First-principles data

Ti4Co7Si3 (R-3)
functional: r²SCAN
site magnetic moment (max.): 1.23 Bohr magnetons
saturation magnetisation μ_0M_s: 0.49 T
magnitude of the spin polarisation of the Fermi-level density of states: 100 %
lowest energy among non-FM spin configurations, referenced to FM: 144 meV per magnetic atom

Al1 Ti2 (P-6m2)
functional: r²SCAN
site magnetic moment (max.): 0.99 Bohr magnetons
saturation magnetisation μ_0M_s: 0.20 T
magnitude of the spin polarisation of the Fermi-level density of states: 47 %
lowest energy among non-FM spin configurations, referenced to FM: 26 meV per magnetic atom